First-principles data

According to DFT-r2SCAN, RuSi<sub>2</sub>YZn [I-4m2] has a ρλ figure of merit for c-axis transport of 12.01 10⁻¹⁶ Ω m².
At the SCAN+rVV10 level, In<sub>4</sub>SSe [C2/m] (+2% biaxial strain in the (001) plane) shows a mean atomic volume of 26.5 Å³ per atom.
According to DFT-PBEsol, CsRb2AsF6 [R3] has a directionally averaged hole effective mass (harmonic mean) of 2.522 m_0, a Voigt–Reuss–Hill shear modulus of 8.59 GPa, an E<sub>Hill</sub> of 23.11 GPa, a C<sub>11</sub> of 40.66 GPa and a C<sub>12</sub> of 25.56 GPa.
According to DFT-HSE06, Au<sub>2</sub>MgSe<sub>2</sub>SiTe<sub>2</sub> [C2] has a calculated E<sub>g</sub> (direct) of 2.348 eV.
At the DFT-PBEsol level, CaLaAgCu [F-43m] shows a Θ<sub>D</sub> (elastic) of 223.2 K.
According to DFT-r2SCAN, Co<sub>4</sub>GaNb [F-43m] has a ΔE<sub>f</sub> of 0.02 eV per atom.
According to r2SCAN-L, La<sub>2</sub>MgNY [P4/mmm] (on the lattice of MgLa2InN) has a density of electronic states g(E) within roughly 0.2 eV on either side of the Fermi level of 1.134 states/eV per atom.
At the optB88-vdW level, CSiTa<sub>2</sub> [Pmn2<sub>1</sub>] shows a density of electronic states g(E) within roughly 0.2 eV on either side of the Fermi level of 0.324 states/eV per atom.
According to DFT-PBEsol, MoNbRu [P3m1] has a bulk elastic modulus of 257 GPa.
At the r2SCAN+D3(BJ)-ATM level, ClF<sub>6</sub>Rb [R-3m] (on the lattice of RbBrF6) (remark: without LO-TO splitting) shows a highest-frequency Γ mode without LO–TO splitting of 584 cm^-1.
At the TASK level, Al<sub>2</sub>GaInP<sub>3</sub>Sb [Cm] shows a m<sub>e</sub>* of 0.28 m_0.
According to DFT-PBEsol, VCuNi [P-6m2] (on the lattice of VPtNi) has a minimum optical phonon frequency ω<sub>min</sub> at the Γ point (imaginary modes negative) of -141.1 cm^-1.
At the DFT-r2SCAN level, Rb2SBr6 [Fm-3m] (remark: doubtful) shows a directionally averaged hole effective mass (harmonic mean) of 1.107 m_0.
According to DFT-r2SCAN, C<sub>2</sub>GaInMn<sub>6</sub> [Fm-3m] (-1% uniaxial strain along [001]) has a total magnetic moment per atom of 1.96 μB per atom.
According to DFT-PBEsol, InGa2Al3As4Sb2 [Cm] (-1.5% uniaxial strain along [100]) (remark: without LO-TO splitting) has a highest-frequency Γ mode without LO–TO splitting of 356 cm^-1.
At the DFT-PBEsol level, N<sub>4</sub>NbZr<sub>3</sub> [Pmmm] shows a ΔE<sub>f</sub> of -1.74 eV per atom.